rock-salt TiC in Fm-3m (+1.5% uniaxial strain along [001]) was studied in DFT-r2SCAN (remark: without LO-TO splitting), where its highest-frequency Γ mode without LO–TO splitting equals 514 cm^-1.
Within CHGNet 0.3.0 (machine-learned potential), TiGaSi in Cmcm (+1.6% uniaxial strain along [010], other dimensions held) (remark: without LO-TO splitting) is found to have a highest-frequency Γ mode without LO–TO splitting of 354 cm^-1.
PbB2SnO6 in R-3, No. 148 (+2% strain applied along the [0001] axis) was studied in DFT-r2SCAN (remark: without LO-TO splitting), where its highest-frequency Γ mode without LO–TO splitting equals 1232 cm^-1.
Within DFT-PBEsol, Ag4OBrI in I4mm, No. 107 (remark: without LO-TO splitting) is found to have a highest-frequency Γ mode without LO–TO splitting of 442 cm^-1.
luzonite Cu3AsS4 (+2% strain applied along the [100] axis) was studied in DFT-r2SCAN (remark: without LO-TO splitting), where its highest-frequency Γ mode without LO–TO splitting equals 327 cm^-1.
Within DFT-HSE06, Ti2Sn in I4/mmm, No. 139 (+2.4% [001]/[100] shear strain) (remark: without LO-TO splitting) is found to have a highest-frequency Γ mode without LO–TO splitting of 284 cm^-1.
Within GFN1-xTB (tight binding), Ga3Al2BP6 in P3m1, No. 156 (remark: without LO-TO splitting) is found to have a highest-frequency Γ mode without LO–TO splitting of 640 cm^-1.
BaTiNb2O8 in P-3m1 (+3% uniaxial strain along [11-20]) was studied in DFT-r2SCAN (remark: without LO-TO splitting), where its highest-frequency Γ mode without LO–TO splitting equals 949 cm^-1.